crystal & space group & system & method & mean outward shift of the defect site's first shell of neighbours [Å] & largest shift of a host atom [Å] \\
\hline
Ba2FeGe2O7 & P-421m & neutral Fe vacancy, 48-atom cell & r2SCAN & 0.324 & 0.351 \\
TaHf5C4N2 & P-3m1 & neutral Hf-site vacancy (site 3 of 3), 36-atom cell & r2SCAN & 0.109 & 0.148 \\
ZnCaGe & P-6m2 & neutral Ca-site vacancy (site 1 of 2), 36-atom cell & r2SCAN & -0.013 & 0.099 \\
NiCeAs & P-6m2 & neutral Ce-site vacancy, 24-atom cell & PBEsol & -0.003 & 0.053 \\
SnSi2Ge3 & P63mc & neutral Si-site vacancy (site 2 of 2), 36-atom cell & r2SCAN & -0.535 & 2.009 \\
Ga2AgLiSe4 & I-4 & neutral Se-on-Ag antisite, 32-atom cell & r2SCAN & 0.086 & 0.614 \\
ZrTi2V3C6 & P-1 & neutral Ti vacancy, 24-atom cell & r2SCAN & 0.055 & 0.156 \\
Hf2GeSiO8 & C2 & neutral Hf vacancy (site 1 of 2), 24-atom cell & r2SCAN & 0.196 & 0.486 \\
AlCu4Sr2Ge3 & P-4m2 & neutral Cu-site vacancy (site 2 of 3), 30-atom cell & r2SCAN & 0.003 & 0.120 \\
Al2Fe6B & P-62m & neutral Fe-site vacancy (13-fold site), 27-atom cell & r2SCAN & -0.024 & 0.116 \\
Hg2Sb2O7 & Fd-3m & neutral Hg-on-Sb antisite, 44-atom cell & r2SCAN & 0.145 & 0.381 \\
Ga6HfSc & P4/mmm & neutral Ga-site vacancy (next to 8 Ga, 2 Hf and 2 Sc), 32-atom cell & r2SCAN & -0.048 & 0.114 \\
Ga7CuBa2 & P4mm & neutral Ga-site vacancy (site 3 of 5), 30-atom cell & r2SCAN & -0.039 & 0.239 \\
Ta5CN4 & P-6m2 & neutral Ta-site vacancy (site 1 of 3), 40-atom cell & r2SCAN & 0.097 & 0.155 \\
In4ZrSc5 & P4/mmm & neutral In-on-Sc antisite (site 3 of 3), 40-atom cell & r2SCAN & -0.013 & 0.206 \\
ordered GaAs0.375Sb0.625 & Pm & neutral Ga-site vacancy (site 5 of 8), 32-atom cell & r2SCAN & -0.273 & 0.317 \\